Calculated properties

Ba<sub>2</sub>CrO<sub>4</sub> (Pnma), neutral O vacancy, O-rich regime
functional: r²SCAN+U
E<sub>form</sub>: 5.2 eV

Ru<sub>2</sub>Pd<sub>3</sub> (R-3m)
functional: r²SCAN
formation energy from the elements: 0.2 eV atom⁻¹